Simulation summary

Calculations on CeGa₃ (space group P6₃/mmc, no. 194) with r2SCAN yield a magnetic moment of 0.00 μB/atom.
With r2SCAN, we obtain for garnet-type Ca₃In₂Ge₃O₁₂ a magnetic moment of 0.00 μB/atom.
With r2SCAN+rVV10, we obtain for NaH₈BC₄O₄ (space group C2/c, no. 15) a magnetic moment of 0.00 μB/atom.
Calculations on CuCdAlS₃ (space group Cm, no. 8) with HSE06 yield a magnetic moment of 0.00 μB/atom.
With r2SCAN+rVV10, we obtain for Cu₂BeGeS₄ (space group I4̄, no. 82) a magnetic moment of 0.00 μB/atom.
Calculations on Y₁₆HgSi₃₁ (space group Fmm2, no. 42) with r2SCAN yield a magnetic moment of 0.00 μB/atom.
With r2SCAN, we obtain for Fe₃SnGe (space group R3̄m, no. 166) a magnetic moment of 1.43 μB/atom.
With r2SCAN+rVV10, we obtain for BiCu3S3 (space group P212121) a magnetic moment of 0.00 μB/atom.